[r2SCAN] monoclinic Al7BN8 (Cm), Ar at an interstitial site, an ordered alloy: distance from the Ar atom to its nearest neighbour, B (charge 0) = 1.90 Å, distance from the Ar atom to its nearest neighbour, B (charge -1) = 1.99 Å, distance from the Ar atom to its nearest neighbour, B (charge -2) = 2.03 Å